compound & space group & case & method & result \\
\hline
InGaZnO$_{4}$ & #10 & Ga–vacancy defect pair (Ga$_{Zn}$–Va$_{In}$), Ga and Zn in ordered rows, defect charge -1, total spin 1/2, In site: mean In–O 2.19 Å (×6), approximate point group Cs & PBEsol on HSE06 geometries & spin population summed over all Ga atoms 0.00 electrons; spin population summed over all In atoms -0.01 electrons; spin population summed over all O atoms 0.95 electrons; spin population summed over all Zn atoms 0.06 electrons \\
wurtzite GaN & - & P–vacancy defect pair (P$_{N}$–Va$_{N}$), net charge 0, electron spin 1/2, roughly Cs local symmetry & PBEsol on HSE06 geometries & spin population summed over all Ga atoms 0.61 electrons; spin population summed over all N atoms 0.39 electrons; spin population summed over all P atoms 0.00 electrons \\